Calculated properties

Q: What does PBEsol on HSE06 geometries give for the C_Si–Au_Si center in diamond cubic Si (space group Fd-3m) (charge 0, spin 1/2, about Cs symmetry, nucleus: Au with 1 C at 2.23 Å and 3 Si at 2.47 to 2.52 Å, part of the defect, 2.52 Å from the atom with the most spin) (remark: transition-metal guests' couplings missed their lab check; the orbital term is left out, and may be large)?
A: The isotropic ¹⁹⁷Au hyperfine coupling a is -15.3 MHz and the axial ¹⁹⁷Au hyperfine coupling b (A∥ = a + 2b) is 13.4 MHz.